Simulation summary

formula & space group & method & total magnetic moment per atom [μ_B/atom] & experiment \\
\hline
Be4EuCo4 & P42/nmc & PBE+U & 0.58 & - \\
CoFe & Pm-3m & WC & 2.21 & saturation moment per atom 2.5 μB (ordered CsCl type, 298 K, atomically ordered, approximate value) \\